DFT results

## amorphous Al0.5Ti0.5O1.07N0.46 on GaN
r²SCAN results
remark: a learned potential made the glass
mass density of the insulator: 3.315 g/cm³
gate dielectric optical permittivity ε_opt: 4.625

## PtSn on SiGe(001)
r²SCAN with HSE06 band edges results
remark: this method failed its lab check
n-type SBH: 0.93 eV
p-type SBH: 0.11 eV

## HgCdO2(100)/BAs(110) junction
r²SCAN+rVV10 with HSE06 band edges results
valence band offset ΔE_v (positive if lower in BAs): -1.14 eV
conduction band offset ΔE_c (positive if lower in BAs): -1.04 eV

## Bi0.5La0.5ScO3/KTaO3, pseudomorphic on Bi0.5La0.5ScO3(001)
a dielectric-dependent hybrid+SOC results
valence band offset ΔE_v (positive if lower in KTaO3): 0.813 eV
calculated E_g(Bi0.5La0.5ScO3): 3.841 eV
calculated E_g(KTaO3): 3.669 eV

## P6/mmm ThNi2(0001) on Fm-3m TiN(100)
r²SCAN+rVV10 results
W_sep: 2.50 J/m2
shortest nearest-neighbor distance across the interface: 1.86 Å
contact potential across the interface: 0.94 eV

## amorphous ZrO2 with a largely disordered Zn3Nb metal gate
r²SCAN results
remark: a learned potential made the glass; this method failed its lab check
EWF: 3.874 eV

## Tm/InAs(110) Schottky contact
r²SCAN results
interfacial energy σ: -2.94 J/m2

## Ba3SnO(100) on CaMoO4(001)
r²SCAN+rVV10 results
remark: this method failed a lab check: work of separation
W_sep: 1.46 J/m2